In5Sn6 (C2/m, No. 12); SOGGA; near-Fermi-level density of states (DOS, window half-width ≈ 0.4 eV): 0.493 states/eV per atom
Hf6Si2P (P-62m, No. 189); PBEsol; near-Fermi-level density of states (DOS, window half-width ≈ 0.2 eV): 0.269 states/eV per atom; Voigt–Reuss–Hill shear modulus: 90.55 GPa; E_VRH: 227.1 GPa; stiffness matrix element C11: 274.5 GPa; stiffness matrix element C12: 87.13 GPa; stiffness matrix element C13: 110.6 GPa
ScInCrWO8 (P3m1, No. 156); HSE06 (remark: doubtful: the cell and its end members may not have kept one structure); mixing energy relative to ScInW2O8 and ScInCr2O8 in the P-3m1 structure: 6.856 meV per atom
Cd8SeTe7 (P3m1); r2SCAN0; calculated largest energy gap near the Fermi level: 2.242 eV; calculated ε(lowest unoccupied) − ε(highest occupied): 2.242 eV
TiMn2S6 (P-3m1); HSE03; maximum site-projected spin moment: 3.481 Bohr magnetons
Co3Ni(11-20) surface (R-3m, No. 166), 7.3 Å film; r2SCAN; net magnetization: 1.58 Bohr magnetons per atom
LaTaSi3 (P63/mmc), (11-20) surface, 9.3 Å film; HSE06 (remark: doubtful: it includes the strain energy of another functional's geometry); surface energy γ: 1.80 J/m2
TiTaZnC (R3m), (11-20) surface, 7.7 Å film; HISS+SOC; calculated E_gap: 0.00 eV
Li2CdSiTe4 (I-42m); HSE06; Voigt–Reuss–Hill shear modulus: 12.76 GPa; E_VRH: 33.39 GPa; stiffness matrix element C11: 44.48 GPa; stiffness matrix element C12: 27.96 GPa; stiffness matrix element C13: 21.17 GPa; stiffness matrix element C33: 36.14 GPa
SrPt3 (R-3m, No. 166), neutral vacancy on the strontium sublattice (20-fold site), 36-atom cell, Pt-rich; r2SCAN-L (remark: doubtful: it includes the strain energy of another functional's geometry); E_f: 1.08 eV
BiSbP2S2 (P1); MACE-MPA-0+D3(BJ) (machine-learned potential) (remark: doubtful: it relaxed to a cell whose proportions differ from the given one's by over 8%); volume: 24.2 Å^3/atom
Hf2NbWC4(010) surface (C2/m, No. 12), 4.7 Å film; TASK; vacuum work function: 3.13 eV
MgCdZnO3 (P63mc), neutral Zn interstitial, 48-atom cell; PBEsol; total magnetic moment per cell: 0.098 Bohr magnetons; maximum site-projected spin moment: 0.004 Bohr magnetons
CsCuF3(101) surface (P4/mbm, No. 127), 11.7 Å film; SOGGA (remark: doubtful); vacuum work function: 5.41 eV
Ir2Ni5Ga(110) surface (Fmmm, No. 69), 6.3 Å film; PBEsol; average nearest-neighbor distance: 2.504 angstrom; geometric slab thickness excluding atomic radii: 4.441 angstrom; min. internuclear distance: 2.468 angstrom
ScBiS2, (010) thin film, about 7 Å thick ({11-20} on the underlying hexagonal axes); v2-sregTM; conduction band minimum below the vacuum level: 3.99 eV